Relaxed structures from a DFT study of the reaction Ta(CH3)3Cl2* → Ta(CH3)3Cl* + Cl* on Si-terminated TaSi2(10-12) precovered with 6.5 I per nm²

They can include metastable forms and reference structures, such as a clean host or a free molecule. Learned potentials proposed many of the starting structures, and made any amorphous part.

A slab (I10Si60Ta27), relaxed in rev-vdW-DF2 with the first 45 atoms held:
97
Lattice="14.3049 0 0 -4.6427 10.6756 0 0 0 27.5" pbc="T T F"
Si 10.787 1.638 6
Si 6.519 2.264 6.038
Si -0.298 5.197 6
Si 9.74 5.822 6.038
Si 2.923 8.755 6
Si -1.344 9.381 6.038
Si 13.721 0.529 6.488
Si 2.636 4.087 6.488
Si 5.857 7.646 6.488
Ta 8.317 0.564 6.88
Si 4.068 1.101 6.86
Ta 11.538 4.123 6.88
Si 7.289 4.66 6.86
Ta 0.454 7.681 6.88
Si 10.509 8.218 6.86
Ta 0.257 3.004 7.31
Ta 3.478 6.563 7.31
Ta 6.698 10.121 7.31
Ta 1.67 0.107 7.74
Ta 4.891 3.665 7.74
Ta 8.112 7.224 7.74
Si 9.069 3.049 7.759
Si -2.015 6.607 7.759
Si 1.205 10.166 7.759
Si 12.182 1.921 8.132
Si 1.098 5.48 8.132
Si 4.319 9.038 8.132
Si 6.761 2.045 8.581
Si 2.493 2.671 8.62
Si 9.981 5.604 8.581
Si 5.714 6.229 8.62
Si -1.103 9.162 8.581
Si 8.935 9.788 8.62
Si 9.695 0.936 9.069
Si -1.389 4.494 9.069
Si 1.831 8.053 9.069
Si 0.042 1.508 9.442
Si 3.263 5.067 9.442
Si 6.483 8.625 9.442
Ta 4.291 0.971 9.461
Ta 7.512 4.53 9.461
Ta 10.733 8.088 9.461
Ta 10.536 3.411 9.891
Ta -0.548 6.97 9.891
Ta 2.672 10.528 9.891
Ta 11.951 0.517 10.285
Si 5.055 3.464 10.335
Ta 0.871 4.073 10.262
Si 8.262 7.012 10.32
Ta 4.098 7.644 10.348
Si -2.797 10.566 10.329
Si 8.18 2.305 10.683
Si 11.383 5.885 10.679
Si 0.281 9.444 10.681
Si 12.782 3.095 11.138
Si 2.655 2.42 11.234
Si 1.711 6.659 11.205
Si 9.151 9.577 11.215
Si 4.931 10.252 11.155
Si 5.854 6.013 11.352
Si 5.685 1.329 11.716
Si 8.878 4.933 11.743
Si -2.216 8.461 11.748
Ta 0.239 1.436 11.975
Ta 3.419 4.937 12.029
Ta 6.775 8.571 11.955
Si 10.41 1.893 12.087
Si 2.408 9.013 12.084
Si -0.722 5.438 12.162
Ta 3.368 0.208 12.43
Ta 6.593 3.727 12.401
Ta 9.738 7.368 12.403
Ta 7.975 0.919 12.825
Ta 11.17 4.413 12.764
Ta 0.025 7.984 12.801
Si 12.214 0.415 12.893
Si 1.036 3.8 12.881
Si 4.499 8.362 13.016
Si 4.165 2.76 13.108
Si -3.66 9.965 13.123
Si 7.428 6.332 13.276
Si -2.314 6.695 13.541
Si 9.038 3.25 13.569
Si 1.133 10.2 13.719
Si 12.925 2.767 13.763
Si 1.345 5.983 13.825
Si 5.451 10.388 13.971
I 4.022 6.303 14.566
I 9.472 8.8 15.035
I 3.122 1.459 15.119
I 6.809 2.487 15.096
I -1.211 7.915 15.469
I 7.444 6.081 15.85
I 13.18 1.925 16.149
I 1.086 5.02 16.222
I 1.794 9.679 16.165
I 5.791 9.789 16.388
